Formula & Space group & System & Functional & Remark & Result \\
\hline
Nb–I pair (neutral atoms, isolated) & - & lowest electronic state identified & scalar-relativistic r2SCAN & - & HOMO energy at 2.4 Å -4.11 eV \\
dried amorphous SiO$_{2}$ surface with strained, exposed Si and a free OH density of 1.4 nm⁻² & - & Br atom (bonded to Hf; one of 4 alike) of intact adsorbed HfBr4, adsorbate coverage of 0.69 per nm² & HSE06 ΔSCF on r2SCAN+rVV10 geometries & its lab check passed, but had no case like this; one small patch, and a learned potential made the glass; the surface is metastable, as it has a lower form; at best metastable, as a reacted form is lower & binding energy E$_{b}$ of the bromine 3d5/2 level with respect to the vacuum level of the surface without adsorbates (calibrated to one measured line) 75.14 eV \\
gas-phase ligand exchange Ru(C2H5)Cp(CO)2 + AlH3 → RuHCp(CO)2 + AlH2(C2H5) & - & - & PBE0-D3(BJ)//ωB97X-D3(BJ) & not checked against measurements & enthalpy of the singlet transition state relative to the separated reactants at 298 K 89.4 kJ/mol \\
Sn-doped InGaZnO$_{4}$ (R3m, 4% of Ga sites, 4.9×10²⁰ cm⁻³) & - & Ga and Zn on separate crystal planes, periodically arranged neutral dopants, cell fixed to the undoped r2SCAN one, spin-orbit interaction omitted & LAK on r2SCAN geometries & the same calculation in HSE06 missed its lab check & theoretical dopant-induced band-gap change ΔE$_{g}$ between host-derived band edges -0.062 eV \\
clean ruthenium (0001) surface & - & reaction RuCp2 → C10H9Ru* + H* (by C-H scission; RuCp2 = bis(cyclopentadienyl)ruthenium) at a full inhibitor layer of butanal (bound by butanal → C4H7O* + ½ H2; 3.8 per nm²), less one molecule per cell,, 1.57 nm² supercell & rev-vdW-DF2//r2SCAN+rVV10 & not checked against measurements; the inhibitors move aside, over an unknown barrier & ΔE$_{TS}$ (vs. separated reactants) -0.36 eV; barrier height measured from the adsorbed state 0.42 eV; E$_{TS}$(inhibited) − E$_{TS}$(uninhibited), each at its best site 1.35 eV; ΔE$_{rxn}$ (separated reactants → adsorbed products) -1.19 eV \\
diamond-cubic Ge & Fd-3m & interstitial As, charge -1, no free-carrier scattering, 1e20 defects/cm³ & PBEsol (partly with r2SCAN force constants) + T-matrix and Boltzmann transport & the same calculation in r2SCAN missed its lab check on dopants that give free carriers; from a small supercell, whose images affect the defect strongly; the host's gap nearly or wholly closes in this functional & lattice thermal conductivity reduction at room temperature 52 %; thermal resistivity increment ΔW (300 K) 22 m K/kW \\
clean TiN(100) & - & reaction Mo(PhEt)2 → Mo(PhEt)* + PhEt* (Mo(PhEt)2 = bis(ethylbenzene)molybdenum) at a full inhibitor layer of butanethiol (bound by BuSH → C4H9S* + ½ H2; 5.6 per nm²), less one molecule per cell,, 1.78 nm² supercell & r2SCAN+rVV10 & not checked against measurements; from a constrained structure, not a true saddle; its electronic state is in doubt; the inhibitors move aside, over an unknown barrier; the reference layer relaxed to a lower form & barrier height measured from the adsorbed state 8.47 eV \\
amorphous InZnO_x (In/Zn = 1/1) & - & O atom (bonded to 3 In and 1 Zn; 3.80 Å from the defect) at interstitial H (charge +1; as a hydroxyl; nearest metals In at 2.3 Å, Zn at 2.5 Å, In at 2.6 Å, In at 2.6 Å and In at 2.9 Å) & r²SCAN & not checked against measurements; a learned potential made the glass; without the cell's charged background, about 0.2 eV higher per unit of positive charge; with the core hole its sign may differ & initial-state ΔBE(O 1s) vs. the O mean in the defect-free film -0.03 eV; initial-state ΔBE(O 1s) vs. the same atom without the defect 0.01 eV \\
K–Hf pair (neutral atoms, isolated) & - & lowest state identified, negative values mean the hafnium end is negative & scalar-relativistic r2SCAN & - & dipole moment at a separation of 0.3 Å -1.44 D; dipole moment at a separation of 0.35 Å -2.75 D; dipole moment at a separation of 0.4 Å -1.15 D; dipole moment at a separation of 0.45 Å -2.30 D; dipole moment at a separation of 0.5 Å -2.44 D; dipole moment at a separation of 0.6 Å -1.10 D \\
amorphous HfO$_{2}$ film surface with an areal OH density of 6.7/nm² & - & tricarbonyl(trimethylenemethane)ruthenium adsorbed on a full inhibitor layer of acetic acid (bound by AcOH + OH* → C2H3O2* + H2O; 6.7 per nm²), less one molecule per cell,, A = 1.19 nm², P = 10 Pa & transition-state theory on HSE06-D3(BJ)//r2SCAN+rVV10 & not checked against measurements; one patch of a glass that a learned potential made; with estimated vibrations & lg θ$_{eq}$ for molecular adsorption at 250 °C, with no reactions considered -9.1 \\
Al(N(CH3)2)2Cl adsorbed on Al-terminated θ-CuAl2(001) & - & - & detailed balance with unit sticking on r2SCAN+rVV10//rev-vdW-DF2 & the same calculation in rev-vdW-DF2 missed its lab check on binding energies & base-10 logarithm of the desorption rate constant in s⁻¹ at 200 °C -11.6; base-10 logarithm of the desorption rate constant in s⁻¹ at 300 °C -6.2; base-10 logarithm of the desorption rate constant in s⁻¹ at 400 °C -2.3 \\
indium gallium zinc oxide (InGaZnO$_{4}$) & P2/m, monoclinic & Mg incorporated on the Zn sublattice paired with a Zn-on-Ga antisite, Ga and Zn ordered in rows, charge 0, spin 1/2, about C1 symmetry, nucleus: Mg with 5 O at 1.96 to 2.10 Å, part of the defect, 2.04 Å from the atom with the most spin & HSE06 & the isotropic part lacks core polarization & ²⁵Mg principal hyperfine coupling constant of smallest magnitude 2.28 MHz; ²⁵Mg principal hyperfine coupling constant of intermediate magnitude 3.03 MHz; principal value of A(²⁵Mg) with the greatest magnitude 3.05 MHz \\